First-principles data

[sX-LDA] orthorhombic Fr₄RbBr₅ [Immm], (010) facet, 3.6 Å thin film: EA = 1.67 eV
[DFT-r2SCAN] monoclinic tantalum dioxide [P2₁/c], (010) facet, 7.2 Å thin film: EA = 3.81 eV